## CNCO* fragmentation step giving CN* + CO* on an Co(0001) slab
rev-vdW-DF2 results
remark: this method missed its lab check
activation energy from the adsorbed reactant: 0.41 eV

## NHNH* → 2 NH* on Ni(111)
rev-vdW-DF2 results
remark: this method missed its lab check
activation energy from the adsorbed reactant: 0.46 eV
ETS − E(gas-phase reactant): -1.49 eV

## CH₃CH(O)CH₂NCH(ads) → CH₃CH(O)CH₂NC(ads) + H(ads) on Ni-terminated δ-Ni₂Si(100) (axes b < a < c)
RPBE//rev-vdW-DF2 results
activation energy from the adsorbed reactant: 1.05 eV

## Al(CH₃CH(CH₂)CH₃)_ads → Al_ads + CH₃CH(CH₂)CH₃_ads on RuAl(100) (Al termination)
RPBE//rev-vdW-DF2 results
activation energy from the adsorbed reactant: 0.23 eV

## SiH₃N(CH₃)₂* dissociation to SiH₂N(CH₃)₂* + H* on the CoSi(100) surface exposing both Co and Si
r2SCAN+rVV10//rev-vdW-DF2 results
remark: the same calculation in rev-vdW-DF2 missed its lab check; it probably has a faster way to split; the slab's lower magnetic state isn't used
activation energy from the adsorbed reactant: 0.09 eV
ETS − E(gas-phase reactant): -2.25 eV

## C₂H₅(ads) → CH₃(ads) + CH₂(ads) on NbSi₂(10-12) with Si termination
r2SCAN+rVV10//rev-vdW-DF2 results
remark: the same calculation in rev-vdW-DF2 missed its lab check; the surface itself rearranges
activation energy from the adsorbed reactant: 1.89 eV

## conversion of surface-bound CO to surface C and surface O on rhodium (111) already carrying 9.9 CO per square nanometre, surface cell area 1.01 nm²
RPBE//rev-vdW-DF2 results
activation energy from the adsorbed reactant: 3.75 eV
reverse activation barrier from the separately adsorbed products: 1.87 eV
ETS − E(gas-phase reactant): 3.04 eV
ΔETS relative to the clean surface (gas-phase reference for both): 1.58 eV

## the reaction MoOI2* → MoI2* + O* on Si-terminated tetragonal MoSi2(112)
optB88-vdW//rev-vdW-DF2 results
remark: the same calculation in rev-vdW-DF2 missed its lab check
activation energy from the adsorbed reactant: 0.34 eV

## the reaction SiH3* → SiH2* + H* on Ni/Si-terminated NiSi(010) (axes b < a < c)
rev-vdW-DF2 results
remark: this method missed its lab check; a pose with a barely broken bond is lower
activation energy from the adsorbed reactant: 0.41 eV

## CHCCHCHCC* fragmentation step giving CCHCHCC* + CH* on an Ru(10-11) slab
rev-vdW-DF2 results
remark: this method missed its lab check
activation energy from the adsorbed reactant: 0.98 eV

## scission of surface-bound Mo(C₆H₆)(CO)₃ into surface-bound Mo(CO)₃ and C₆H₆ on Mo(110) predosed with O to 11.4 atoms/nm², surface cell area 1.75 nm²
r2SCAN+rVV10//rev-vdW-DF2 results
remark: the same calculation in rev-vdW-DF2 missed its lab check on clean surfaces' barriers; the layer rearranges into a higher form than its reference, and a lower one may exist; the layer has a lower arrangement that the search missed; the surface itself rearranges; only an estimate, as no saddle converged
activation energy from the adsorbed reactant: 2.73 eV
reverse activation barrier from the separately adsorbed products: 2.40 eV

## the reaction TiF4* → TiF3* + F* on Al-terminated γ-TiAl(110)
optB88-vdW//rev-vdW-DF2 results
remark: the same calculation in rev-vdW-DF2 missed its lab check
activation energy from the adsorbed reactant: 1.08 eV
ETS − E(gas-phase reactant): -1.58 eV

## bond scission of adsorbed SiH₂CH₃ that gives SiHCH₃* and H* on tungsten (110)
optB88-vdW//rev-vdW-DF2 results
remark: the same calculation in rev-vdW-DF2 missed its lab check
activation energy from the adsorbed reactant: 0.05 eV

## dissociation of adsorbed MoO₂I₂ into MoO₂I* and I* on Si-terminated Mo₃Si(110)
r2SCAN+rVV10//rev-vdW-DF2 results
remark: the same calculation in rev-vdW-DF2 missed its lab check; it probably has a faster way to split
activation energy from the adsorbed reactant: 0.61 eV
ETS − E(gas-phase reactant): -3.59 eV

## bond scission of adsorbed CH₃CHCHCH₂ that gives CH₂CHCHCH₂* and H* on iridium (111)
rev-vdW-DF2 results
remark: this method missed its lab check
activation energy from the adsorbed reactant: 0.55 eV

## SiH₃SiHSiH₃* → SiH₃SiH* + SiH₃* step on the Si-terminated ZrSi₂(021) slab (bulk axes ordered c < a < b)
RPBE//rev-vdW-DF2 results
remark: an earlier saddle may be higher
activation energy from the adsorbed reactant: 0.50 eV

## splitting of surface-bound Mo(NH₃)Cl₂ into surface-bound Mo(NH₂)Cl₂ and one hydrogen adatom on the (001) face of beta-Mo₂N terminated by molybdenum and nitrogen
optB88-vdW//rev-vdW-DF2 results
remark: the same calculation in rev-vdW-DF2 missed its lab check; a much lower path may exist
activation energy from the adsorbed reactant: 1.32 eV

## CH₃N(C)CH₂CH₂N* dissociation into CH₃NCH₂CH₂N* and C* on the Al/Ni-terminated NiAl(110) surface
r2SCAN+rVV10//rev-vdW-DF2 results
remark: the same calculation in rev-vdW-DF2 missed its lab check
activation energy from the adsorbed reactant: 1.23 eV

## dissociation of Ta(NH₂)F₂* into Ta(NH₂)F* and F* on N-terminated ε-TaN(10-11)
RPBE//rev-vdW-DF2 results
activation energy from the adsorbed reactant: 0.39 eV

## dissociation of adsorbed SiCl₃F into SiCl₂F* and Cl* on Si-terminated CoSi₂(111)
rev-vdW-DF2 results
remark: this method missed its lab check
activation energy from the adsorbed reactant: 1.07 eV
ETS − E(gas-phase reactant): 0.68 eV

## the reaction SiF3* → SiF2* + F* on Si-terminated NiSi2(111)
r2SCAN+rVV10//rev-vdW-DF2 results
remark: the same calculation in rev-vdW-DF2 missed its lab check
activation energy from the adsorbed reactant: 1.07 eV

## CH₂CHCC* dissociation to CHCHCC* + H* on the RhAl(110) surface exposing both Al and Rh
RPBE//rev-vdW-DF2 results
activation energy from the adsorbed reactant: 0.76 eV

## Ti(C₂H₄)I₃(ads) → TiI₃(ads) + C₂H₄(ads) on Al₃Ti(110) with Al termination
RPBE//rev-vdW-DF2 results
remark: the program warned about an electronic state
activation energy from the adsorbed reactant: 0.33 eV

## the reaction SiClI* → SiI* + Cl* on Si-terminated TaSi2(10-12)
rev-vdW-DF2 results
remark: this method missed its lab check
activation energy from the adsorbed reactant: 0.38 eV

## CH₃N(CH)CH₂* dissociation to CH₃N(CH)CH* + H* on the IrAl(110) surface exposing both Al and Ir
RPBE//rev-vdW-DF2 results
activation energy from the adsorbed reactant: 1.03 eV

## surface reaction CHNH(ads) → CNH(ads) + H(ads) on C49-TiSi₂(021) with Si termination (lattice parameters a < c < b)
rev-vdW-DF2 results
remark: this method missed its lab check
activation energy from the adsorbed reactant: 0.64 eV

## SiClI₂* ⟶ SiClI* + I* at the Si-terminated (011) facet of PtSi (lattice constants b < a < c)
rev-vdW-DF2 results
remark: this method missed its lab check; a bond is so stretched that an adsorbate may be little more than its pieces; further bonds break past the saddle
activation energy from the adsorbed reactant: 0.04 eV

## the reaction Al(CH3)I2* → Al(CH3)I* + I* on Cu(111)
optB88-vdW//rev-vdW-DF2 results
remark: the same calculation in rev-vdW-DF2 missed its lab check
activation energy from the adsorbed reactant: 0.04 eV
ETS − E(gas-phase reactant): -2.15 eV

## the reaction Al(CH2CHCH2)* → Al* + CH2CHCH2* on Al/Co-terminated CoAl(110)
rev-vdW-DF2 results
remark: this method missed its lab check
activation energy from the adsorbed reactant: 0.79 eV

## Al(CH₃)₂Cl(ads) → Al(CH₃)Cl(ads) + CH₃(ads) on Al₃Ta(110) with Al termination
RPBE//rev-vdW-DF2 results
remark: the saddle has no imaginary mode on a rigid slab
activation energy from the adsorbed reactant: 0.39 eV
ETS − E(gas-phase reactant): -0.23 eV

## the reaction Al(N(CH3)2)I* → AlI* + N(CH3)2* on Al/Sc-terminated Al3Sc(111)
RPBE//rev-vdW-DF2 results
activation energy from the adsorbed reactant: 0.56 eV

## reaction Ti(N(CH3)2)2* → Ti(CH3NCH2)(N(CH3)2)* + H* on Si-terminated TiSi(210) (axes b < c < a)
optB88-vdW//rev-vdW-DF2 results
remark: the same calculation in rev-vdW-DF2 missed its lab check; the barrier may be too low, as DFT didn't follow the whole path
activation energy from the adsorbed reactant: 0.69 eV